Calculated properties

At the PET-OMAD-S (machine-learned potential) level, HfZr3N4 (P4/mmm) shows a formation enthalpy of -2.0 eV atom⁻¹.

At the LDA level, a neutral Y vacancy defect in BaY2O4 (Cmcm) (supercell size: 28 atoms) shows a M_tot per cell of 3 μB and a highest spin moment of any atom of 0.643 μB.

At the r²SCAN level, Y3Cu4Ge4 (Immm) shows a computed band gap of 0.0 eV.

According to HISS, Nb2Mo2Co3 (P3m1) has an atomic volume of 13 Å3/atom.